- substrate-free HfO$_2$ film with a thickness of 7 cation layers, cut parallel to the (010) plane of the polar Pca21 crystal, polar axis c, bare: one-shot HSE06 on r²SCAN+rVV10 orbitals and geometries (remark: not checked against measurements; the k-mesh can miss a band edge) electron affinity (from the bulk band edge, face with the higher vacuum level) 2.29 eV, electron affinity (from the bulk band edge, face with the lower vacuum level) 2.08 eV
- T-phase (P42/nmc) ZrO$_2$ (001) film with 6 layers of metal ions and vacuum on both sides, indexed on a 3.6 × 3.6 × 5.2 Å cell, at +3% biaxial strain, bare, held to its symmetry: HSE06 on r²SCAN+rVV10 geometries (remark: not checked against measurements; keeps its phase only while its symmetry is held; the k-mesh can miss a band edge) electron affinity (from the bulk band edge, mean of both faces) 3.34 eV
- substrate-free Hf$_{0.5}$Zr$_{0.5}$O$_2$ film with a thickness of 6 cation layers, cut parallel to the (011) plane of the polar Pca21 crystal, polar axis c, Hf and Zr in alternate planes, 1×2 cell, with 1 × (O²⁻ added on the positive face and O²⁻ taken off on the negative face) per 75 Å² cell: one-shot HSE06 on r²SCAN+rVV10 orbitals and geometries (remark: not checked against measurements; the k-mesh can miss a band edge) electron affinity (from the bulk band edge, polarization's positive face) 1.38 eV, electron affinity (from the bulk band edge, polarization's negative face) 1.09 eV
- freestanding (101)-oriented rutile TiO$_2$ (P42/mnm) film 6 cation layers thick, 2×1 cell, with 2 HF taken up on each face per 50 Å² cell: one-shot HSE06 on r²SCAN+rVV10 orbitals and geometries (remark: not checked against measurements; sensitive to the arrangement of H; one-shot gaps come out too wide in this compound; the k-mesh can miss a band edge) electron affinity (from the bulk band edge, mean of both faces) 4.59 eV